crystal; system; functional; remark; ratio of proton to deuteron diffusion coefficients at 100 °C; ratio of proton to deuteron diffusion coefficients at 200 °C; ratio of proton to deuteron diffusion coefficients at 300 °C; ratio of proton to deuteron diffusion coefficients at 400 °C
H_i in a-In-Ga-Zn-O (In:Ga:Zn = 2:3:1); independent structural model 6 with 174 atoms; r2SCAN + transition-state theory; "a learned potential made the glass; not checked against measurements"; 2.4; 1.8; 1.6; 1.4
H interstitial in an amorphous Ga-Zn mixed oxide (Ga:Zn = 1:2 by moles of metal); independent structural model 5 with 156 atoms; r2SCAN + transition-state theory; "a learned potential made the glass; not checked against measurements"; 1.7; 1.6; 1.6; 1.5
H interstitial in an amorphous In-Ti mixed oxide (In:Ti = 5:1 by moles of metal); independent structural model 3 with 155 atoms; r2SCAN + transition-state theory; "a learned potential made the glass; not checked against measurements"; 3.5; 2.3; 1.8; 1.6
interstitial H in amorphous In2O3 (in cells of 150 atoms); independent structural model 1 with 150 atoms; r2SCAN + transition-state theory; "a learned potential made the glass; not checked against measurements"; 1.7; 1.5; 1.4; 1.3
H_i in a-In-Ga-Zn-O (In:Ga:Zn = 1:1:2); independent structural model 8 with 162 atoms; r2SCAN + transition-state theory; "a learned potential made the glass; not checked against measurements"; 2.1; 1.8; 1.7; 1.5
interstitial H in amorphous In-Al-Zn oxide (In:Al:Zn = 3:1:2); 154-atom sample no. 1; r2SCAN + transition-state theory; "a learned potential made the glass; not checked against measurements"; 1.5; 1.4; 1.4; 1.4